RPBE + transition-state theory with r2SCAN vibrations run on the Hf vacancy on Si-terminated C49 HfSi2(021), ideal cut (remark: the same calculation in r2SCAN missed its lab check on pure metals' adatoms; its lowest form is Si vacancy plus Hf vacancy plus Si adatom; a lower path may exist; a lower form of the defect may exist; another, rearranged cut of this plane is lower; this ideal face wouldn't be stable in equilibrium) finished: log10 of the defect's own diffusion coefficient in cm²/s at 300 °C (across [100]) = -28.1, log10 of the surface mass-transport diffusivity δD in cm³/s at 100 °C (across [100], stoichiometric crystal) = -63.6, log10 of the surface mass-transport diffusivity δD in cm³/s at 300 °C (across [100], stoichiometric crystal) = -44.0, log10 of the surface mass-transport diffusivity δD in cm³/s at 400 °C (across [100], stoichiometric crystal) = -38.6
RPBE//rev-vdW-DF2 run on surface-bound Mo(NH2)(HI)I3 on (001)-oriented, Mo/N-terminated beta-phase Mo2N (remark: the same calculation in rev-vdW-DF2 missed its lab check; the program warned about an electronic state; some starts fell apart, so it may be short-lived) finished: formation energy (against Mo(s), HI(g), NH3(g) and H2(g)) = -4.25 eV
r2SCAN+rVV10 with HSE06 band edges run on As2Se3 in C2/m, B interstitial (B_i) (remark: a charge may not be stable; a lower state may be missing; this method missed its lab check) finished: highest stable charge = 3 e, lowest stable charge = -3 e
optB88-vdW//rev-vdW-DF2 run on SiCl3I surface species on a NiSi2(111) slab with silicon termination (remark: the same calculation in rev-vdW-DF2 missed its lab check) finished: adsorption energy (negative if bound) = -0.62 eV, formation energy (against HCl(g), SiH4(g), HI(g) and H2(g)) = -3.71 eV